{"formula": "a-Ga2O3", "case": "O atom (bonded to 3 Ga; 3.39 Å from the defect) at an O vacancy (charge 0; the missing O was bonded to 4 Ga; nearest metals Ga at 2.0 Å, Ga at 2.1 Å, Ga at 2.3 Å, Ga at 2.3 Å and Ga at 3.1 Å)", "xc": "HSE06 on r²SCAN geometries", "remark": "such values missed their lab check; a learned potential made the glass", "quadrupole coupling C_Q of ¹⁷O [MHz]": 2.95}
{"formula": "amorphous oxide of In and Ga in the atomic ratio 1:5", "case": "O atom (bonded to 1 In and 2 Ga; 2.55 Å from the defect) at an O vacancy with one H 2.8 Å away (charge -1; as H on metal; the missing O was bonded to 3 Ga; the metals nearest to the vacant site are Ga at 1.5 Å, Ga at 1.7 Å, Ga at 2.2 Å, Ga at 3.2 Å and Ga at 3.3 Å)", "xc": "HSE06 on r²SCAN geometries", "remark": "such values missed their lab check; a learned potential made the glass; metals trap two of the electrons, and in HSE06 such forms are almost never as stable as charge +1", "quadrupole coupling C_Q of ¹⁷O [MHz]": -5.11}
{"formula": "amorphous oxide of In and Ga in the atomic ratio 2:1", "case": "O atom (bonded to 2 In and 1 Ga; to 3 In and 1 Ga without the defect; 3.72 Å from the defect) at interstitial H (charge +1; as a hydroxyl; nearest metals In at 2.6 Å, Ga at 2.6 Å, In at 2.7 Å, In at 2.8 Å and In at 3.5 Å)", "xc": "LAK on r²SCAN geometries", "remark": "such values missed their lab check; a learned potential made the glass", "quadrupole coupling C_Q of ¹⁷O [MHz]": 3.81}
{"formula": "a-InGaZnO (In:Ga:Zn = 3:2:1)", "case": "O atom (bonded to 2 In and 1 Ga; 2.86 Å from the defect) at an O vacancy holding one H (charge -1; as H on metal; the missing O was bonded to 3 In; nearest metals In at 1.9 Å, In at 2.0 Å, In at 2.4 Å, In at 3.0 Å and Ga at 3.5 Å)", "xc": "r²SCAN", "remark": "such values missed their lab check; a learned potential made the glass; metals trap two of the electrons, and in HSE06 such forms are almost never as stable as charge +1", "quadrupole coupling C_Q of ¹⁷O [MHz]": 3.38, "field-gradient asymmetry η": 0.71}
{"formula": "amorphous InGaZnO4 generated with a cooling rate of 3 K/ps", "case": "O atom (bonded to 1 In and 3 Zn; 2.09 Å from the defect) at interstitial H (charge -1; as a hydroxyl; nearest metals Zn at 2.5 Å, In at 2.5 Å, Zn at 2.5 Å, In at 2.6 Å and Zn at 2.6 Å)", "xc": "r²SCAN", "remark": "such values missed their lab check; a learned potential made the glass; it may ionize in a larger cell; metals trap two of the electrons, and in HSE06 such forms are almost never as stable as charge +1; includes a lasting rearrangement of the glass", "quadrupole coupling C_Q of ¹⁷O [MHz]": 2.30, "field-gradient asymmetry η": 0.34}
{"formula": "amorphous oxide of In and Ga in the atomic ratio 1:2", "case": "O atom (bonded to 1 In and 2 Ga at 1.84 to 2.20 Å), defect-free, quenched sample 7", "xc": "LAK on r²SCAN geometries", "remark": "such values missed their lab check; a learned potential made the glass", "quadrupole coupling C_Q of ¹⁷O [MHz]": -4.08}
{"formula": "amorphous oxide of In and Zn in the atomic ratio 2:1", "case": "O atom (bonded to 4 In; 2.90 Å from the defect) at an O vacancy holding two H (charge 0; as two H on metals; the missing O was bonded to 4 In; nearest metals In at 1.9 Å, In at 2.1 Å, In at 2.4 Å, In at 2.6 Å and In at 3.4 Å)", "xc": "HSE06 on r²SCAN geometries", "remark": "such values missed their lab check; a learned potential made the glass", "quadrupole coupling C_Q of ¹⁷O [MHz]": -2.92}
{"formula": "amorphous oxide of In and Zn in the atomic ratio 1:3", "case": "O atom (bonded to 2 In and 2 Zn; to 1 In and 2 Zn without the defect; 3.99 Å from the defect) at an O vacancy (charge +2; the missing O was bonded to 1 In and 3 Zn; nearest metals Zn at 2.1 Å, Zn at 2.1 Å, In at 2.5 Å, Zn at 2.8 Å and In at 3.3 Å)", "xc": "LAK on r²SCAN geometries", "remark": "such values missed their lab check; a learned potential made the glass; the sign means little, as η is near 1", "quadrupole coupling C_Q of ¹⁷O [MHz]": 2.03}
{"formula": "a-In2O3", "case": "O atom (bonded to 4 In; 3.25 Å from the defect) at two interstitial H from a split H2 (charge 0; as one H on metal and a hydroxyl; the metals nearest to either H are In at 1.9 Å, In at 2.1 Å, In at 2.6 Å, In at 2.6 Å and In at 3.1 Å)", "xc": "r²SCAN", "remark": "such values missed their lab check; a learned potential made the glass; includes a lasting rearrangement of the glass", "quadrupole coupling C_Q of ¹⁷O [MHz]": -2.15, "field-gradient asymmetry η": 0.45}
{"formula": "amorphous oxide of In and Zn in the atomic ratio 1:2", "case": "O atom (neighbours Zn at 1.97 Å (which has 4 O), In at 2.08 Å (4 O), In at 2.16 Å (5 O), In at 2.55 Å (6 O); 3.02 Å from the defect) at interstitial H (charge -1; as H on metal; nearest metals Zn at 1.7 Å, In at 2.0 Å, Zn at 2.7 Å, In at 2.8 Å and Zn at 2.9 Å)", "xc": "HSE06 on r²SCAN geometries", "remark": "such values missed their lab check; a learned potential made the glass; usually not the lowest form at this charge; includes a lasting rearrangement of the glass; the sign means little, as η is near 1", "quadrupole coupling C_Q of ¹⁷O [MHz]": 1.48, "field-gradient asymmetry η": 0.84}
{"formula": "amorphous oxide of In and Ga in the atomic ratio 1:1", "case": "O atom (bonded to 2 In and 2 Ga; 2.85 Å from the defect) at an O vacancy (charge 0; the missing O was bonded to 3 In and 1 Ga; nearest metals Ga at 1.5 Å, In at 2.0 Å, In at 2.4 Å, In at 2.5 Å and Ga at 3.5 Å)", "xc": "LAK on r²SCAN geometries", "remark": "such values missed their lab check; a learned potential made the glass", "quadrupole coupling C_Q of ¹⁷O [MHz]": -3.04}
{"formula": "amorphous In-Ga-Zn oxide (In:Ga:Zn = 2:1:2)", "case": "O atom (neighbours In at 2.03 Å (which has 4 O), Zn at 2.05 Å (3 O), In at 2.13 Å (5 O), In at 2.29 Å (6 O); 2.96 Å from the defect) at an O vacancy with one H 2.2 Å away (charge -1; as H on metal; the missing O was bonded to 1 In and 3 Zn; the metals nearest to the vacant site are Zn at 1.5 Å, In at 1.9 Å, Zn at 2.4 Å, Zn at 2.5 Å and Zn at 3.7 Å)", "xc": "LAK on r²SCAN geometries", "remark": "such values missed their lab check; a learned potential made the glass; metals trap two of the electrons, and in HSE06 such forms are almost never as stable as charge +1", "quadrupole coupling C_Q of ¹⁷O [MHz]": -2.25, "field-gradient asymmetry η": 0.74}
{"formula": "amorphous oxide of In and Zn in the atomic ratio 1:1", "case": "O atom (bonded to 1 In and 3 Zn; 3.32 Å from the defect) at interstitial H (charge -1; as a hydroxyl; nearest metals Zn at 2.5 Å, Zn at 2.5 Å, In at 2.6 Å, In at 2.9 Å and In at 3.1 Å)", "xc": "r²SCAN", "remark": "such values missed their lab check; a learned potential made the glass; it may ionize in a larger cell; metals trap two of the electrons, and in HSE06 such forms are almost never as stable as charge +1; includes a lasting rearrangement of the glass", "quadrupole coupling C_Q of ¹⁷O [MHz]": -2.65, "field-gradient asymmetry η": 0.84}
{"formula": "amorphous oxide of Ga and Zn in the atomic ratio 1:1", "case": "O atom (bonded to 3 Ga; 3.18 Å from the defect) at an O vacancy (charge 0; the missing O was bonded to 2 Ga and 1 Zn; nearest metals Ga at 1.5 Å, Ga at 1.7 Å, Zn at 2.5 Å, Ga at 3.5 Å and Ga at 3.8 Å)", "xc": "LAK on r²SCAN geometries", "remark": "such values missed their lab check; a learned potential made the glass; the sign means little, as η is near 1", "quadrupole coupling C_Q of ¹⁷O [MHz]": 3.23}
{"formula": "amorphous Ga-Zn oxide (Ga:Zn = 1:5)", "case": "O atom (bonded to 1 Ga and 2 Zn; 3.62 Å from the defect) at an O vacancy holding one H (charge -1; as H on metal; the missing O was bonded to 1 Ga and 3 Zn; nearest metals Ga at 1.6 Å, Zn at 1.8 Å, Zn at 2.1 Å, Zn at 2.7 Å and Ga at 3.2 Å)", "xc": "r²SCAN", "remark": "such values missed their lab check; a learned potential made the glass; metals trap two of the electrons, and in HSE06 such forms are almost never as stable as charge +1", "quadrupole coupling C_Q of ¹⁷O [MHz]": 3.89, "field-gradient asymmetry η": 0.81}
{"formula": "amorphous oxide of In and Zn in the atomic ratio 1:5", "case": "O atom (bonded to 1 In and 3 Zn; 2.93 Å from the defect) at an O vacancy (charge 0; the missing O was bonded to 2 In and 2 Zn; nearest metals Zn at 1.7 Å, In at 1.9 Å, In at 2.3 Å, Zn at 2.3 Å and Zn at 2.9 Å)", "xc": "HSE06 on r²SCAN geometries", "remark": "such values missed their lab check; a learned potential made the glass; it may ionize in a larger cell", "quadrupole coupling C_Q of ¹⁷O [MHz]": -1.92}
{"formula": "amorphous oxide of Ga and Zn in the atomic ratio 2:1", "case": "O atom (bonded to 1 Ga and 3 Zn; 3.72 Å from the defect) at interstitial H (charge -1; as H on metal; nearest metals Ga at 1.6 Å, Zn at 1.8 Å, Ga at 3.0 Å, Ga at 3.1 Å and Ga at 3.2 Å)", "xc": "LAK on r²SCAN geometries", "remark": "such values missed their lab check; a learned potential made the glass; usually not the lowest form at this charge; includes a lasting rearrangement of the glass; the sign means little, as η is near 1", "quadrupole coupling C_Q of ¹⁷O [MHz]": -3.12}
{"formula": "a-InGaZnO (In:Ga:Zn = 1:4:1)", "case": "O atom (bonded to 2 Ga and 1 Zn at 1.84 to 1.96 Å), defect-free, quenched sample 7", "xc": "LAK on r²SCAN geometries", "remark": "such values missed their lab check; a learned potential made the glass; the sign means little, as η is near 1", "quadrupole coupling C_Q of ¹⁷O [MHz]": -3.30}
{"formula": "a-InGaZnO (In:Ga:Zn = 1:3:2)", "case": "O atom (bonded to 2 Ga and 1 Zn; 3.87 Å from the defect) at an O vacancy (charge 0; the missing O was bonded to 2 Ga and 1 Zn; nearest metals Ga at 1.5 Å, Ga at 1.6 Å, Zn at 1.9 Å, Ga at 3.5 Å and Zn at 3.5 Å)", "xc": "LAK on r²SCAN geometries", "remark": "such values missed their lab check; a learned potential made the glass", "quadrupole coupling C_Q of ¹⁷O [MHz]": 5.38}
{"formula": "amorphous oxide of Ga and Zn in the atomic ratio 1:2", "case": "O atom (bonded to 1 Ga and 2 Zn; 3.19 Å from the defect) at an O vacancy holding two H (charge +2; as one H on metal and a hydroxyl; the missing O was bonded to 1 Ga and 3 Zn; nearest metals Ga at 1.7 Å, Zn at 2.1 Å, Zn at 2.3 Å, Zn at 2.9 Å and Ga at 3.4 Å)", "xc": "LAK on r²SCAN geometries", "remark": "such values missed their lab check; a learned potential made the glass", "quadrupole coupling C_Q of ¹⁷O [MHz]": 5.91}
{"formula": "amorphous oxide of Ga and Zn in the atomic ratio 5:1", "case": "O atom (bonded to 3 Ga; 2.59 Å from the defect) at interstitial H (charge -1; as H on metal; nearest metals Zn at 1.7 Å, Ga at 1.7 Å, Zn at 2.5 Å, Ga at 2.9 Å and Ga at 3.1 Å)", "xc": "LAK on r²SCAN geometries", "remark": "such values missed their lab check; a learned potential made the glass; usually not the lowest form at this charge", "quadrupole coupling C_Q of ¹⁷O [MHz]": 4.29}
{"formula": "a-InGaZnO (In:Ga:Zn = 1:3:6)", "case": "O atom (bonded to 1 Ga and 3 Zn; 3.34 Å from the defect) at an O vacancy (charge +2; the missing O was bonded to 2 Ga and 2 Zn; nearest metals Zn at 2.1 Å, Ga at 2.5 Å, Zn at 2.5 Å, Ga at 3.3 Å and Ga at 3.3 Å)", "xc": "HSE06 on r²SCAN geometries", "remark": "such values missed their lab check; a learned potential made the glass; includes a lasting rearrangement of the glass", "quadrupole coupling C_Q of ¹⁷O [MHz]": -2.28}
{"formula": "a-InGaZnO (In:Ga:Zn = 1:1:4)", "case": "O atom (bonded to 4 Zn; 2.86 Å from the defect) at an O vacancy holding one H (charge -1; as H on metal; the missing O was bonded to 1 In and 2 Zn; nearest metals Zn at 1.6 Å, Zn at 1.8 Å, In at 1.8 Å, Zn at 2.8 Å and In at 2.9 Å)", "xc": "r²SCAN", "remark": "such values missed their lab check; a learned potential made the glass; metals trap two of the electrons, and in HSE06 such forms are almost never as stable as charge +1", "quadrupole coupling C_Q of ¹⁷O [MHz]": -2.96, "field-gradient asymmetry η": 0.33}
{"formula": "a-InGaZnO (In:Ga:Zn = 2:1:3)", "case": "O atom (bonded to 4 Zn; 3.22 Å from the defect) at interstitial H (charge -1; as H on metal; nearest metals Zn at 1.7 Å, Zn at 1.9 Å, Zn at 2.5 Å, Zn at 2.8 Å and Zn at 3.1 Å)", "xc": "LAK on r²SCAN geometries", "remark": "such values missed their lab check; a learned potential made the glass; usually not the lowest form at this charge; includes a lasting rearrangement of the glass", "quadrupole coupling C_Q of ¹⁷O [MHz]": 2.86}
{"formula": "amorphous oxide of In and Zn in the atomic ratio 5:1", "case": "O atom (bonded to 4 In; 3.22 Å from the defect) at an O vacancy (charge +2; the missing O was bonded to 3 In; nearest metals In at 2.3 Å, In at 2.5 Å, In at 3.2 Å, In at 3.6 Å and In at 3.7 Å)", "xc": "LAK on r²SCAN geometries", "remark": "such values missed their lab check; a learned potential made the glass; includes a lasting rearrangement of the glass", "quadrupole coupling C_Q of ¹⁷O [MHz]": 1.90}
{"formula": "a-InGaZnO (In:Ga:Zn = 3:1:1)", "case": "O atom (bonded to 2 In and 1 Zn; 3.57 Å from the defect) at an O vacancy holding one H (charge +1; as H on metal; the missing O was bonded to 1 In and 2 Ga; nearest metals Ga at 1.9 Å, Ga at 2.2 Å, In at 2.8 Å, In at 3.4 Å and In at 3.5 Å)", "xc": "r²SCAN", "remark": "such values missed their lab check; a learned potential made the glass", "quadrupole coupling C_Q of ¹⁷O [MHz]": 5.38, "field-gradient asymmetry η": 0.07}